First-principles data

Q: What does SG4 give for orthorhombic HfTiCrSi$_{2}$ [Cmmm] (remark: doubtful: the cell and its end members may not have kept one structure)?
A: The enthalpy of mixing ΔH$_{mix}$ from the P4/mbm end members Hf$_{2}$CrSi$_{2}$ and Ti$_{2}$CrSi$_{2}$ is 10.82 meV/atom.